PBEsol gives ScPd₂Ag (#123) a density of states within about 0.2 eV of the Fermi energy of 0.326 states/eV per atom, an average electron speed at the Fermi level of 2.508 10⁵ m/s, a GH of 61.32 GPa, a VRH Young's modulus of 162.1 GPa, a second-order elastic constant C11 of 210.2 GPa and a second-order elastic constant C12 of 112.5 GPa.